Simulation summary

Formula; Case; Functional; Remark; Core-level Si 2p binding-energy shift (relative to the mean line inside the Si) [eV]; Initial-state part of the Si 2p shift (relative to the mean line inside the Si) [eV]; Final-state (screening) part of the Si 2p shift (relative to the mean line inside the Si) [eV]
(110)Si/SiO2 structure; "Si atom (bonded to 1 H at 1.46 Å and 3 O at 1.60 to 1.63 Å; 4.3 Å into the amorphous SiO2 from the interface) in a stack"; PBEsol ΔSCF on HSE06 geometries; "atoms' shifts narrowly missed their lab check; one small model of the interface; the frozen core made Si's shifts 12% too large in test molecules; includes this model's interface dipole"; 2.89; 0.63; 2.26